Simulation summary

Pt3Pd3GeSi2 [P3], neutral Pd vacancy, 27-atom cell by r2SCAN+SOC -> electronic density of states near the Fermi level (within about 0.4 eV) 0.222 states/eV per atom
D03 Fe3Ga [Fm-3m], As substituting for Fe (next to 4 Fe and 4 Ga), 1 in 24 by r2SCAN -> substitutional energy 0.8 eV
Ga<sub>5</sub>Al<sub>2</sub>As<sub>6</sub>Sb [R3m], V<sub>Ga</sub><sup>0</sup> defect (site 4 of 5), 42-atom supercell by HSE06 (remark: doubtful) -> cell spin magnetic moment 1 Bohr magnetons
Ni<sub>5</sub>Ge [C2/m], (100) facet, t<sub>film</sub> = 14.7 Å by r2SCAN -> electron work function 4.4 eV
RuNi<sub>2</sub>Cu [P-6m2], (11-20) facet, t<sub>film</sub> = 6.4 Å by PBEsol -> average nearest-neighbor distance ⟨d<sub>NN</sub>⟩ 2.427 Å, slab thickness between the outermost nuclei 4.978 Å, shortest nearest-neighbor distance 2.389 Å
Co<sub>2</sub>Ni<sub>3</sub> [R-3m], (10-11) facet, t<sub>film</sub> = 8.4 Å by PBEsol -> calculated bandgap energy 0.0 eV
RhPdAs, (100) film, about 8 Å thick (on the ordered crystal's own axes), with Cu for the outermost Rh by r2SCAN -> electronic density of states near the Fermi level (within about 0.2 eV) 0.495 states/eV per atom
La8Sb5Te [I-4], neutral Sb vacancy (site 2 of 2), 28-atom cell by HSE06 -> electronic density of states near the Fermi level (within about 0.4 eV) 0.854 states/eV per atom